DFT results

compound & symmetry & expt. & functional & K_0 [GPa] \\
\hline
Bi17Te2 & R-3m & - & r2SCAN+rVV10 & 36 \\
ZrTaPt2Zn2 & Pmmn & - & r2SCAN meta-GGA & 181 \\
RbMoBr4 & P2_1/c & - & r2SCAN meta-GGA & 11 \\
SrBiFeTiO6 & Pc & - & r2SCAN+U & 131 \\
Li2MgSc4Si8O24 & C2/m & - & GGA-PBEsol & 75 \\
VWO4 & P2_1/c & - & r2SCAN+U & 228 \\
CaSb2O4 & P4_2/mbc & - & r2SCAN meta-GGA & 40 \\
Y3CuO6 & P-1 & - & r2SCAN+U & 151 \\
In4C6Te5 & R3m & - & r2SCAN+rVV10 & 47 \\
arsenic triselenide & P2_1 & As2Se3 (amorphous): bulk modulus = 14.37 GPa (298 K, adiabatic) & r2SCAN+rVV10 & 19 \\
(NO)(PF6) & Cc & - & r2SCAN+rVV10 & 23 \\
Tl2GeS4 & P21/c & - & r2SCAN+rVV10 & 24 \\